Task: estimate the HSE06 at r2SCAN's lattice result for the C–Ti complex (C_Si–Ti_Si) in beta-N4Si3 (P6_3/m, No. 176) (q = 0, point group Cs).
Answer: mean C–N distance (defect C to 2 N neighbours) 1.493 angstrom